Simulation summary

HgPdLa (space group #189); DFT-r2SCAN; zz component of the Hg electric-field-gradient tensor in its principal axis system: -2.98 ×10²¹ V/m²; asymmetry parameter of the electric field gradient at Hg: 0.95
Fe3Zr2Hf (space group #123); DFT-r2SCAN; orbital-resolved DOS at E_F for Hf 5d (eV⁻¹ per Hf atom): 0.24; orbital-resolved DOS at E_F for Zr 4d (eV⁻¹ per Zr atom): 0.27; orbital-resolved DOS at E_F for Fe 3d (eV⁻¹ per Fe atom): 0.34
LiNb3O8 (space group Cmcm), Cl on O's site, site 4c at 0 0.92 0.25, in the growth that favours it most; r²SCAN with HSE06 band edges (remark: further charges may be stable); formation energy with the Fermi level at midgap: -0.63 eV
YPtAl3 (space group I4mm); DFT-r2SCAN; zz component of the Pt electric-field-gradient tensor in its principal axis system: 2.45 ×10²¹ V/m²; asymmetry parameter of the electric field gradient at Pt: 0.00
AuNiV4C2 (space group #187); DFT-r2SCAN; magnitude of C_Q(Au): 224 MHz; highest pure quadrupole resonance frequency of gold: 112 MHz; zz component of the C electric-field-gradient tensor in its principal axis system: 0.05 ×10²¹ V/m²
Ni6Ca3Si2 (space group #229); DFT-r2SCAN; enthalpy of formation: -0.39 eV atom⁻¹
zabuyelite (Li2CO3) (space group C2/c), at 300 K; DFT-r2SCAN; upper cut-off frequency enclosing 50% of the integrated spectral thermal conductivity κ(ω): 88 cm^-1; upper cut-off frequency enclosing 90% of the integrated spectral thermal conductivity κ(ω): 192 cm^-1
a-N-Si (42.9 at.% Si, balance N), substitutional Ru impurity at the Si site, mean across sites; DFT-HSE06 (remark: this method failed its lab check in oxides; a learned potential made the glass; only 3 of 6 sites gave a value); Anderson effective correlation energy U for the +1 charge state: 0.72 eV